{"formula": "Janus SnSSe", "sg": "P3m1, No. 156", "case": "two-dimensional crystal, 1 layer thick", "xc": "PBE+rVV10L", "remark": "doubtful", "electron affinity [eV]": 5.39}
{"formula": "hexagonal BaCl2 (10-10)", "case": "20.8 Å thick", "xc": "PBE", "electron affinity [eV]": 2.20}
{"formula": "Sn2GeSeTe2", "sg": "P3m1", "case": "(11-20) surface, 4.3 Å film", "xc": "PBEsol", "electron affinity [eV]": 3.90}
{"formula": "yttrium scandium nitride YScN2", "sg": "P4/mmm, No. 123", "case": "(110) face, 9.5 Å thick", "xc": "WC", "electron affinity [eV]": 2.90}
{"formula": "calcium zinc oxide CaZnO2", "sg": "R-3m, No. 166", "case": "(11-20) face, 6.4 Å thick", "xc": "r²SCAN", "electron affinity [eV]": 2.27}
{"formula": "Pb4S3O", "case": "two-dimensional crystal", "xc": "HSEsol", "electron affinity [eV]": 2.87}
{"formula": "thorite (ThSiO4)", "case": "(110) face, 12.6 Å thick", "xc": "r2SCAN+D3(BJ)-ATM", "electron affinity [eV]": 2.49}
{"formula": "Janus PtSSe", "sg": "P3m1", "case": "sheet, 1 layer", "xc": "PBE+D3(BJ)", "remark": "doubtful", "electron affinity [eV]": 4.79}
{"formula": "SnSiO4", "case": "(010) film, about 10 Å thick ({110} on the underlying tetragonal axes)", "xc": "PBEsol", "electron affinity [eV]": 5.86}
{"formula": "SiGe (11-20)", "sg": "P3m1, No. 156", "case": "slab thickness 7.9 Å, H-passivated", "xc": "MS2", "electron affinity [eV]": 3.29}
{"formula": "CdI2-type HfS2", "case": "two-dimensional crystal, 4 layers thick", "xc": "PBE+D3(BJ)", "electron affinity [eV]": 5.22}
{"formula": "Hg5SSe4 (11-20)", "sg": "R3m, No. 160", "case": "6.5 Å thick", "xc": "PBEsol", "electron affinity [eV]": 4.62}